Simulation summary

crystal	symmetry	case	functional	net magnetic moment μ [μB/atom]
ordered Nb0.5Ta0.5Co5	P312	pressurized to 1.5 GPa	PBEsol	0.77